bare Cu(111), C atom (bonded to H and 2 C; one of 5 alike) of intact adsorbed PhSH, coverage 1.14 per nm² | RPBE ΔSCF on r2SCAN+rVV10 geometries (remark: not checked against measurements) | core-level C 1s binding-energy shift (relative to C bonded to H and 2 C in gaseous PhSH, 1.39 and 1.39 Å from its heavy neighbours, after adding the adsorbate-free surface's work function): -1.15 eV
4H-SiC, Si-site As next to a H interstitial, 4H polytype, charge 0, on the Si site with 4 C at 1.88 to 1.89 Å, atom: C with 3 Si at 1.88 to 1.91 Å and 1 As at 1.93 Å, 1.9 Å from the defect | r2SCAN ΔSCF (remark: such values missed their lab check) | carbon 1s core-electron binding energy minus its value at the same site in the defect-free lattice: 0.51 eV | C 1s binding energy minus its site-averaged value in the defect-free lattice: 0.49 eV | C 1s BE shift due to initial-state effects, relative to the same lattice site in the pristine bulk: 0.68 eV | final-state term of the C 1s CLS (referenced to the equivalent site in the defect-free bulk): -0.17 eV
Mo(110) with half a monolayer of O adsorbed at three-fold hollows in a (2×1) pattern, C atom (bonded to H, O and C, and to 2 Mo of the surface) of intact adsorbed butanal, areal coverage of 0.89 per square nanometer | RPBE ΔSCF on r2SCAN+rVV10 geometries (remark: not checked against measurements) | core-level C 1s binding-energy shift (relative to C bonded to H, O and C in gaseous butanal, after adding the adsorbate-free surface's work function): -3.65 eV
bare (111)-oriented iridium surface, C atom (in C10H8Ru; bonded to 2 C and Ru, and to Ir of the surface; one of 2 alike) of reacted RuCp2 (split into C10H8Ru (on Ir) and 2 × H (on Ir)), areal coverage of 0.98 per square nanometer | r2SCAN ΔSCF on r2SCAN+rVV10 geometries (remark: not checked against measurements; other products may be lower) | ΔBE(C 1s) vs. C bonded to H, 2 C and Ru in RuCp2(g) after adding Φ of the adsorbate-free surface: -0.24 eV | initial-state part of the C 1s shift (relative to C bonded to H, 2 C and Ru in gaseous RuCp2, after adding the adsorbate-free surface's work function): 2.49 eV | final-state (screening) part of the C 1s shift (relative to C bonded to H, 2 C and Ru in gaseous RuCp2, after adding the adsorbate-free surface's work function): -2.73 eV
bare alpha-Al2O3 (0001), C atom (bonded to H and 3 F) of intact adsorbed CHF3, areal coverage of 0.73 per square nanometer | HSE06 ΔSCF on r2SCAN+rVV10 geometries (remark: not checked against measurements; less sure, as electrons probably drifted into a level that the hole pulls down) | E_B(C 1s) − E_B(C 1s of gaseous CHF3, site bonded to H and 3 F): -0.76 eV
amorphous SiO2 surface with OH at an areal density of 4.1 nm⁻², C atom (in C2H6NSn; bonded to 3 H and N; one of 2 alike) of the adsorbed product of the step O-H* + (O)2Sn(NMe2)2* → (O)3Sn(NMe2)* + HNMe2 (earlier: Sn(NMe2)4 binds at O-H and loses NMe2 as HNMe2, then the grafted group loses NMe2 as HNMe2 to another O-H), areal coverage of 0.69 per square nanometer | HSE06 ΔSCF on r2SCAN+rVV10 geometries (remark: not checked against measurements; one small patch, and a learned potential made the glass; the surface is metastable, as it has a lower form; the product may have lower forms) | ΔE_B(C 1s) vs. gas-phase Sn[N(CH3)2]4 (C bonded to 3 H and N): 0.36 eV
bare Ru(0001), C atom (bonded to 2 O and C) of intact adsorbed tBuCOOH, coverage 0.99 per nm² | RPBE ΔSCF on r2SCAN+rVV10 geometries (remark: not checked against measurements) | core-level C 1s binding-energy shift (relative to C bonded to 2 O and C in gaseous tBuCOOH, after adding the adsorbate-free surface's work function): -2.26 eV
SiO2 on the polar faces of 4H-SiC (model 4), C atom (bonded to 1 N at 1.57 Å and 3 Si at 1.93 to 1.96 Å; bonded to the added N; 1.3 Å into the 4H-SiC from the interface at the Si face (0001) of 4H-SiC) at a C dangling bond (backed by three C, a C on a Si site of the top layer) with N in place of the C (charge 0; 0.9 Å into the 4H-SiC from the interface at the Si face (0001) of 4H-SiC) in a stack | r2SCAN ΔSCF on HSE06 geometries (remark: atoms' shifts narrowly missed their lab check; one small model of the interface) | C 1s chemical shift relative to the same atom in the absence of the defect: 0.63 eV